Calculated properties

Compound & Symmetry & Case & Theory & Remark & Isotropic ⁹¹Zr hyperfine coupling a [MHz] \\
\hline
monoclinic zirconia & - & La–vacancy defect pair (La$_{\mathrm{Zr}}$–V$_{\mathrm{O}}$), charge -2, spin 1/2, on the O site with 3 Zr at a mean 2.09 Å, about C1 symmetry, nucleus: Zr with 6 O at 2.05 to 2.35 Å, 3.31 Å from the atom with the most spin & PBEsol on HSE06 geometries & hardly checked against measurements for such a metal; much of the isotropic part may be the PAW potential's error; the isotropic part is numerically unsure by about 3 MHz; the orbital term is left out, and may be large; the isotropic part lacks core polarization & -6.26 \\
HfZrO$_{4}$ (HZO) & Pc, No. 7 & Al–C defect pair (Al$_{\mathrm{Hf}}$–C$_{\mathrm{O}}$), polar orthorhombic phase, Hf and Zr in alternate (001) planes, charge 0, spin 1/2, on the O site with 2 Hf and 1 Zr at a mean 2.11 Å, about C1 symmetry, nucleus: Zr with 7 O at 2.09 to 2.26 Å, 3.15 Å from the atom with the most spin & r2SCAN on HSE06 geometries & the isotropic part is numerically unsure by about 3 MHz; the isotropic part lacks core polarization; in a test radical the isotropic part was over 25% off the all-electron value & -12.2 \\